freestanding (101)-oriented tetragonal HfO2 (P42/nmc) thin film with a thickness of 5 cation layers, indexed on a 3.6 × 3.6 × 5.2 Å cell, with 1 HF taken up on each face per 45 Å² cell / r2SCAN+rVV10 (remark: not checked against measurements) / avg. bond length (cation layer no. 1 from the surface, top/bottom avg.): 2.115 Å / avg. bond length (cation layer no. 2 from the surface, top/bottom avg.): 2.147 Å / avg. bond length (cation layer no. 3 from the surface, top/bottom avg.): 2.150 Å
Ru(0001) with adsorbed CH2NC(CH3)NC / rev-vdW-DF2 / nearest-neighbour C_ads–Ru_surf distance: 2.00 Å / nearest-neighbour N_ads–Ru_surf distance: 2.03 Å / longest intra-adsorbate C-N bond length: 1.43 Å / r(C–C) within the adsorbate: 1.49 Å
gaseous P(CF3)3, name: tris(trifluoromethyl)phosphine / PBE0-D3(BJ)//ωB97X-D3(BJ) / IE_v: 11.35 eV
Mo(cyclo[C(CHCH3)CHCHCHCH]) adsorbed on Mo(110) / r2SCAN+rVV10//rev-vdW-DF2 (remark: the same calculation in rev-vdW-DF2 missed its lab check) / formation energy, ΔE_form, using solid Mo, CH4 gas and H2 gas as references: 6.41 eV
a-In–Ga–Zn–O with cation ratio In:Ga:Zn = 4:1:1, In atom (neighbours O at 2.12, 2.13, 2.14, 2.15 and 2.18 Å; nearest metal In at 2.99 Å; 2.16 Å from the defect) with the most spin in its sphere at an O vacancy (charge +1; the missing O was bonded to 4 In; nearest metals In at 2.2 Å, In at 2.3 Å, In at 2.5 Å, In at 2.7 Å and Ga at 3.3 Å) / LAK on r2SCAN geometries (remark: not checked against measurements; a learned potential made the glass; it may ionize in a larger cell; the isotropic part lacks core polarization; this form is never the stable one in HSE06) / A_iso(¹¹⁵In): 1304 MHz / A_min(¹¹⁵In) (hyperfine principal value of smallest magnitude): 1252 MHz / ¹¹⁵In HFCC (intermediate-magnitude principal component): 1254 MHz / largest-magnitude eigenvalue of the In-115 hyperfine matrix: 1405 MHz
Al(N(CH3)2)2(CH3O) adsorbed on Al-terminated Al3Ta(110) / detailed balance with unit sticking on optB88-vdW//rev-vdW-DF2 (remark: the same calculation in rev-vdW-DF2 missed its lab check on binding energies) / lg(k_des/s⁻¹) at T = 200 °C: -14.4 / lg(k_des/s⁻¹) at T = 300 °C: -8.2 / lg(k_des/s⁻¹) at T = 400 °C: -3.8
WSi2 (tungsten silicide) (I4/mmm, no. 139), C11b structure, in biaxial tension in (001), equal strains in the plane, free along its normal / RPBE (remark: past the first instability in r2SCAN) / in-plane Cauchy stress (σ1 + σ2)/2 under 14% biaxial strain: 34.7 GPa / in-plane Cauchy stress (σ1 + σ2)/2 under 16% biaxial strain: 34.9 GPa / in-plane Cauchy stress (σ1 + σ2)/2 under 18% biaxial strain: 34.1 GPa
the reaction SiC* → C* + Si* on Rh(111) / non-spin-polarized r2SCAN+rVV10//rev-vdW-DF2 (remark: the same calculation in rev-vdW-DF2 missed its lab check; these minima needn't be the lowest) / activation barrier of the forward step, referenced to the local minimum just before the saddle point: 0.217 eV / activation energy for the back reaction from the local minimum just after the saddle point: 0.535 eV
(111) facet of CdF2, reaction CdCl* + F* → Cd vacancy + CdFCl(g) at a top Cd atom (originally bonded to 7 F), 1.50 nm² cell / r2SCAN+rVV10 (remark: not checked against measurements) / etch product desorption energy: 4.71 eV
α-quartz SiO2, B(Si) defect, net spin 1 μB at charge 0 and 0 μB at charge -1 / HISS (remark: such values missed their lab check) / vertical optical emission energy, conduction band to defect, charge 0 before capture: 3.63 eV / Franck-Condon photoionization energy for electron release from charge -1: 7.95 eV / vertical emission energy for radiative capture of a hole by the defect in charge state -1: 1.02 eV / E_opt (vertical), hole photoionization to the valence band from charge 0: 5.34 eV
SiH2F2 adsorbed on the Co/Si-terminated CoSi(100) surface / optB88-vdW//rev-vdW-DF2 (remark: the same calculation in rev-vdW-DF2 missed its lab check on binding energies; some starts fell apart, so it may be short-lived) / harmonic ΔG_ads at 200 °C, 10 Pa: 0.04 eV / harmonic ΔG_ads at 300 °C, 10 Pa: 0.28 eV / harmonic ΔG_ads at 400 °C, 10 Pa: 0.52 eV
an intermediate of the gas-phase ligand exchange HfCl4 + SiH2Cl2 → HfHCl3 + SiHCl3, singlet, with both the old and the new bonds / ωB97X-D3(BJ) / Si-Cl internuclear distance for the bond formed in going from reactants to products: 2.12 Å / Mayer bond index of the Si-Cl bond that the reaction creates: 0.97